## bare non-crystalline InGaZnO4, surface In atom (bonded to 3 O, and to N of the adsorbate; 0.7 Å below the adsorbate-free surface's top heavy atom) beside intact adsorbed SiH3(NiPr2), coverage 0.86 × 10¹⁴ cm⁻²
r²SCAN ΔSCF on r²SCAN+rVV10 geometries results
remark: its lab check passed, but had no case like this; one small patch, and a learned potential made the glass; partly dissociated, with a bond stretched by over 18%; its calibration, in a metal, may not carry over; at best metastable, as a reacted form is lower; a bond of the surface opens
BE(In 3d5/2) relative to E_vac of the surface prior to adsorption (single-line experimental calibration): 451.00 eV

## am-HfO2 with a surface OH concentration of 6.7 per nm², In atom (bonded to 3 C, and to O of the surface) of intact adsorbed InMe3, coverage 0.84 × 10¹⁴ cm⁻²
PBEsol ΔSCF on r²SCAN+rVV10 geometries results
remark: its lab check passed, but had no case like this; one small patch, and a learned potential made the glass; its calibration, in a metal, may not carry over
BE(In 3d5/2) relative to E_vac of the surface prior to adsorption (single-line experimental calibration): 447.94 eV

## bare bixbyite In2O3(111), surface In atom (bonded to 5 O, and to O of the adsorbate; 1.3 Å below the adsorbate-free surface's top heavy atom; one of 2 alike) beside reacted MoO2Cl2 (split into ClMoO2 (on In and O) and Cl (on In)), coverage 0.56 per nm²
r²SCAN ΔSCF on r²SCAN+rVV10 geometries results
remark: its lab check passed, but had no case like this; its calibration, in a metal, may not carry over; other products may be lower
BE(In 3d5/2) relative to E_vac of the surface prior to adsorption (single-line experimental calibration): 449.48 eV

## ZnO(0001) (wurtzite, hydroxylated, 5.6 bridging OH/nm²), In atom (in CH4InO; bonded to O and C, and to 2 O of the surface) of the adsorbed product of the step O-InMe2* + H2O → O-InMe(OH)* + CH4 (earlier: InMe3 binds at O-H and loses Me as CH4), coverage 0.92 × 10¹⁴ cm⁻²
PBEsol ΔSCF on r²SCAN+rVV10 geometries results
remark: its lab check passed, but had no case like this; the slab has an unscreened polarization field; the slab's own field lowers the top's lines by roughly 0.2 eV against the substrate's; its calibration, in a metal, may not carry over; the product may have lower forms
BE(In 3d5/2) relative to E_vac of the surface prior to adsorption (single-line experimental calibration): 447.80 eV

## OH-terminated α-cristobalite SiO2(101) bearing 4.9 single Si–OH groups per square nanometer, In atom (in CH4InO; bonded to O and C, and to 2 O of the surface) of the adsorbed product of the step O-InMe2* + H2O → O-InMe(OH)* + CH4 (earlier: InMe3 binds at O-H and loses Me as CH4), coverage 0.61 × 10¹⁴ cm⁻²
r²SCAN ΔSCF on r²SCAN+rVV10 geometries results
remark: its lab check passed, but had no case like this; its calibration, in a metal, may not carry over; the product may have lower forms
BE(In 3d5/2) relative to E_vac of the surface prior to adsorption (single-line experimental calibration): 451.09 eV

## Ru(0001)-(2×2) with 0.25 ML of O in hcp sites, In atom (bonded to 3 Cl, and to 3 Ru of the surface) of intact adsorbed InCl3, coverage 0.99 × 10¹⁴ cm⁻²
RPBE ΔSCF on r²SCAN+rVV10 geometries results
remark: its lab check passed, but had no case like this; partly dissociated, with a bond stretched by over 18%; its calibration, in a metal, may not carry over; at best metastable, as a reacted form is lower
BE(In 3d5/2) relative to the Fermi edge with single-line experimental calibration: 444.17 eV

## α-Al2O3 (0001) (hydroxylated, bridging OH: 15.3 nm⁻²), In atom (bonded to 3 C, and to O of the surface) of intact adsorbed InEt3, coverage 0.73 × 10¹⁴ cm⁻²
HSE06 ΔSCF on r²SCAN+rVV10 geometries results
remark: its lab check passed, but had no case like this; its calibration, in a metal, may not carry over
BE(In 3d5/2) relative to E_vac of the surface prior to adsorption (single-line experimental calibration): 448.19 eV

## bare NiSi(010), in the setting Pnma, whose b is the shortest axis, In atom (bonded to 2 C, and to 2 Ni of the surface) of intact adsorbed InMe3, coverage 0.89 per nm²
PBEsol ΔSCF on r²SCAN+rVV10 geometries results
remark: its lab check passed, but had no case like this; the thin slab distorts; the surface is metastable, as it has a lower form; partly dissociated, with a bond stretched by over 18%; its calibration, in a metal, may not carry over; at best metastable, as a reacted form is lower
BE(In 3d5/2) relative to the Fermi edge with single-line experimental calibration: 443.82 eV